Calculated properties

When Pt2Al3 in P-3m1 (0.2 at% Al above stoichiometry) is calculated with RPBE + dilute-defect thermodynamics (remark: the same calculation in r2SCAN missed its lab check on diffusion in compounds; a lower path may exist), the effective activation energy at 300 °C of diffusion by the Pt vacancy, formation plus migration (along c) is 3.17 eV, the effective activation energy at 300 °C of diffusion by the Al antisite-vacancy pair, formation plus migration (along c) is 3.25 eV, the effective activation energy at 300 °C of diffusion by the Pt antisite-vacancy pair, formation plus migration (along c) is 7.16 eV, the effective activation energy at 300 °C of diffusion by the divacancy, formation plus migration (along c) is 4.24 eV and the effective activation energy at 300 °C of diffusion by the Pt interstitial, formation plus migration (along c) is 5.20 eV.

We ran ωB97M-V//ωB97X-D3(BJ) on the reactant complex of the gas-phase ligand exchange BCl3 + Al(C2H5)3 → BCl2CH2CH3 + Al(C2H5)2Cl (singlet) (remark: not checked against measurements) and found that its enthalpy at 298 K relative to the separated reactants is -22.6 kJ/mol.

We ran HSE06 + Boltzmann transport with a constant mean free path on CoSn-type NiIn (r²SCAN geometry) (remark: the same calculation in r2SCAN missed its lab check; so anisotropic that a polycrystal's value can lie far from the mean) and found that its apparent carrier density from the size of the mean Hall coefficient at 295 K is 1.47 ×10²² cm⁻³ and its Hall mobility at 295 K per nm of mean free path is 3.14 cm²/(V s).

We ran r2SCAN+rVV10 on the etch step CCl4(g) → CCl3 (on 2 Co) + Cl (on 3 Co), where the CCl3 is held only through its Cl, with no bond from its C to the surface (CCl4 breaking its C-Cl bond) on Co(0001) at zero adsorbate coverage (0.84 nm² slab cell) (remark: a far lower form of the product probably exists; a structure isn't fully relaxed) and found that its zero-point correction to the reaction energy (from the separated reactants to the product) is -0.02 eV.

We ran scalar-relativistic r2SCAN on a free pair of neutral palladium and gold atoms (lowest electronic state found, unrestricted calculation) (remark: spin-contaminated, so the true ground state's may differ) and found that its net number of unpaired spins (0.45 Å apart) is 1, its net number of unpaired spins (0.5 Å apart) is 1 and its net number of unpaired spins (1.3 Å apart) is 1.

We ran HSE06 on r2SCAN geometries on an O atom (of a hydroxyl; neighbours Ga at 1.91 Å (which has 4 O), Zn at 2.01 Å (4 O), In at 2.41 Å (6 O); H at 0.996 Å; 1.0 Å from the defect) at interstitial H (charge +1; as a hydroxyl; nearest metals Zn at 2.4 Å, Ga at 2.5 Å, Ga at 2.5 Å, In at 2.6 Å and In at 3.0 Å) in amorphous InGaZnO4 of low density (5.53 g/cm³) (remark: such values missed their lab check; a learned potential made the glass) and found that its quadrupole coupling C_Q of ¹⁷O is -5.18 MHz and its field-gradient asymmetry η is 0.73.

When the band of the O-H stretch of hydrogen-bonded OH bonded to two Al (one mode per cell) on amorphous Al2O3 surface carrying 7.2 × 10¹⁴ OH/cm² (1.1 nm² per periodic cell) is calculated with r2SCAN+rVV10 (remark: such values missed their lab check in r2SCAN+rVV10; one small patch, and a learned potential made the glass; rough for a hydrogen-bonded group), the anharmonic wavenumber (Morse estimate) is 3190 cm-1.

We ran r2SCAN with HSE06 band edges on substitutional Pd on the Si site in disilicon dinitride oxide (Si2ON2) in Cmc2_1 (at the chemical-potential limit giving the lowest formation energy, Δμ(Pd) = -0.25 eV, Δμ(Si) = -1.69 eV (elemental references)) (remark: not converged with the cell's size; not checked against measurements) and found that its formation energy with Fermi level at valence band top (charge +2) is 7.01 eV, its formation energy with Fermi level at valence band top (charge +1) is 7.04 eV, its formation energy with Fermi level at valence band top (charge 0) is 8.12 eV, its formation energy with Fermi level at valence band top (charge -1) is 10.23 eV, its formation energy with Fermi level at valence band top (charge -2) is 14.09 eV and its formation energy with Fermi level in mid gap is 6.93 eV.

We ran transition-state theory on r2SCAN+rVV10 on the reaction SiMe2(tBu)(NMe2) → C8H20NSi* + H* (by C-H scission, with the H going to the surface's N; SiMe2(tBu)(NMe2) = (tert-butyl)(dimethylamino)dimethylsilane) on bare (100) face of TiN (1.16 nm² slab cell, gas phase at 10 Pa) (remark: this method missed its lab check on sticking probabilities; with estimated vibrations) and found that its log10 of the prefactor of the reaction from the adsorbed state in s⁻¹ (250 °C) is 13.0 and its log10 of the rate constant of the reaction from the adsorbed state in s⁻¹ (250 °C) is 3.3.

We ran r2SCAN molecular dynamics on one impact of a neutral 25 eV He atom on uncovered W(100) substrate (θ = 0° from the surface normal, impact parameter b = 0.46 Å (W, top layer) and 1.80 Å (W, depth 1.5 Å), T_slab = 0 K, depth = 0 at the topmost host atom, negative above) (remark: one trajectory, not a mean) and found that its kinetic energy of the slab (at 0.4 fs) is 0.00 eV, its kinetic energy of the slab (at 2.2 fs) is 0.00 eV, its kinetic energy of the slab (at 4.1 fs) is 0.00 eV, its kinetic energy of the slab (at 6 fs) is 0.00 eV, its kinetic energy of the slab (at 8.5 fs) is 0.32 eV and its kinetic energy of the slab (at 11 fs) is 1.35 eV.

We ran LAK on r2SCAN geometries on a Zn atom (bonded to 4 O; 3.95 Å from the defect) at interstitial H (charge -1; as H on metal; nearest metals In at 1.8 Å, Zn at 1.9 Å, In at 2.3 Å, Ga at 2.5 Å and Zn at 3.4 Å) in amorphous indium gallium zinc oxide with an atomic ratio of In:Ga:Zn = 5:1:3 (remark: such values missed their lab check; a learned potential made the glass; usually not the lowest form at this charge) and found that its quadrupole coupling C_Q of ⁶⁷Zn is 17.1 MHz.

When substitutional Ga next to substitutional B in silicon (Si) (most stable configuration of each charge state) is calculated with hybrid DFT (HSE06) (remark: the pair may not be bound), the change in formation energy at a hydrostatic volume change of -1.5% (charge -2, Fermi level at the valence band top) is -136 meV, the change in formation energy at a hydrostatic volume change of +1.5% (charge -2, Fermi level at the valence band top) is 127 meV, the change in formation energy at -2% biaxial strain in the (001) plane in the most favourable orientation (charge -2, Fermi level at the valence band top) is -424 meV, the change in formation energy at +2% biaxial strain in the (001) plane in the most favourable orientation (charge -2, Fermi level at the valence band top) is -131 meV, the change in formation energy at -1% strain under uniaxial stress along [110] in the most favourable orientation (charge -2, Fermi level at the valence band top) is -203 meV and the change in formation energy at +1% strain under uniaxial stress along [110] in the most favourable orientation (charge -2, Fermi level at the valence band top) is -32 meV.